{"compound": "Al₁₁MgRu", "space_group": "C2/m", "method": "r2SCAN meta-GGA", "CIE L*": 88, "color coordinate a*": 0.00, "b*": 0.00, "CIELAB chroma": 0.00}
{"compound": "B₃FeTa", "space_group": "Cmcm", "method": "r2SCAN meta-GGA", "Fermi-level DOS projected onto Ta 5d orbitals (per eV per Ta atom)": 0.37, "Fermi-level DOS projected onto Fe 3d orbitals (per eV per Fe atom)": 0.83, "Fermi-level DOS projected onto B 2p orbitals (per eV per B atom)": 0.062}
{"compound": "AlFeMgO₄", "space_group": "P4₁22", "method": "r2SCAN+U", "E_form [eV/atom]": -2.70}
{"compound": "AlCu₂GaO₇Sr₂", "space_group": "Ima2", "method": "r2SCAN meta-GGA", "average electron effective mass [m_e]": 4.00}